Computed values

[LDA] BaHgGa2Al (I-4m2): formation energy per atom = -0.5 eV per atom
[PBEsol] rhombohedral GaIn3NAs3 (R3m): formation energy per atom = 0.1 eV per atom
[r²SCAN] HfMnRu2 (P4/mmm): formation energy per atom = -0.5 eV per atom
[r2SCAN+D3(BJ)] trigonal Zr2TiS3Se3 (P3m1): formation energy per atom = -1.6 eV per atom
[r2SCAN+SOC] orthorhombic Al3MoTi2 (Cmmm): formation energy per atom = -0.4 eV per atom
[SCAN] tetragonal SnPd5Ge (P4/mmm) (remark: doubtful: it includes the strain energy of another functional's geometry): formation energy per atom = -0.5 eV per atom
[optB88-vdW] tetragonal ScFe2CrN (P4/mmm) (remark: doubtful: it includes the strain energy of another functional's geometry): formation energy per atom = -0.3 eV per atom
[SCAN+rVV10] rhombohedral ZnHg2Cd2S5 (R3m) (remark: doubtful: it includes the strain energy of another functional's geometry): formation energy per atom = -0.6 eV per atom
[PBEsol] trigonal Zn2HgMgTe4 (P3m1): formation energy per atom = -0.4 eV per atom
[LDA] orthorhombic ZnInPt2 (Pmmm): formation energy per atom = -0.5 eV per atom
[r²SCAN] tetragonal TiZrClF5 (I4mm) (remark: not the ground state): formation energy per atom = -3.4 eV per atom
[r²SCAN] trigonal Hg3Cd3S4Se2 (P3m1): formation energy per atom = -0.5 eV per atom